Crystal	Symmetry	Method	Remark	Formation energy per atom [eV per atom]
Tl₂CaF₄	I4/mmm, tetragonal	LDA	-	-2.73
TaW₂N₃	R32, rhombohedral	PET-OMat-S (machine-learned potential)	-	-0.56
ScLiTe₂	R3m, rhombohedral	HSE06	-	-1.36
KTlBa₂Br₆	R3, rhombohedral	HSE06	-	-2.05
Si4CGe3	Amm2	BEEF-vdW	-	0.25
Sr₆SSe₃Te₂	C2/m, monoclinic	r2SCAN+SOC	-	-2.25
BaIrGe₂	R3̄m, rhombohedral	OFR2	-	-0.57
Ga₄BP₄Sb	R3m, rhombohedral	r2SCAN+SOC	-	-0.18
Ga7N3Sb4	R3	r2SCAN	-	-0.06
Hf₃WC₄	Pm3̄m, cubic	HSE06	doubtful: it includes the strain energy of another functional's geometry	-0.76
Rb₂PdAuF₆	Fm3̄m, cubic	r2SCAN+rVV10	-	-1.98
SrBaNI	P6₃mc, hexagonal	PET-OMAD-S (machine-learned potential)	-	-1.19
TaNb₂C₂	P4/mbm, tetragonal	r2SCAN	-	-0.28
Lu2SnSe	R-3m	PBEsol	-	-1.12
L21 MnFe₂Ga	-	PBEsol	not the ground state	-0.12
Sr₂CaSe₃	P3̄m1, trigonal	WC	-	-2.20